Computed values

Calculations on a parallel bilayer of Sb2Te3 in AbCaB CaBcA stacking (site order: bottom to top, uppercase = anion) with r2SCAN+rVV10 yield an interlayer spacing between the facing atomic planes of 2.993 Å, an interlayer shear mode of rigid layers of 13.6 cm-1 and an interlayer breathing mode of rigid layers of 18.2 cm-1.